Q: What does HSE06-D3(BJ)//r2SCAN+rVV10 give for the etch step (*Si)2(*SiF)SiF + HF(g) → (*Si)2SiF2 + *SiHF (HF breaking the Si-Si dimer bond; biaxially strained by -2%) on F-Si(100) surface (2×1, 1 F on each dimer atom) (1.14 nm² supercell) (remark: its k-points omit Γ, so the gap may be too wide)?
A: The calculated gap of the thin slab with its surface states (before the step) is 1.87 eV, the highest occupied level of the slab (before the step, relative to vacuum) is -6.96 eV, the lowest unoccupied level of the slab (before the step, relative to vacuum) is -5.09 eV, the calculated gap of the thin slab with its surface states (at the transition state) is 1.84 eV and the calculated gap of the thin slab with its surface states (with the products adsorbed) is 1.84 eV.

Q: What does HSE06-D3(BJ)//r2SCAN+rVV10 give for the reaction O-H* + NbF5 → O-NbF4* + HF (first ligand exchange) on α-cristobalite SiO2(101) with 4.9 single silanols per nm² (1.63 nm² cell)?
A: The calculated gap of the thin slab with its surface states (before the step) is 7.75 eV, the highest occupied level of the slab (before the step, relative to vacuum) is -9.19 eV, the lowest unoccupied level of the slab (before the step, relative to vacuum) is -1.44 eV, the calculated gap of the thin slab with its surface states (at the transition state) is 5.81 eV, the calculated gap of the thin slab with its surface states (after the step, with any gaseous product gone) is 5.44 eV and the highest occupied level of the slab (after the step, with any gaseous product gone, relative to vacuum) is -9.26 eV.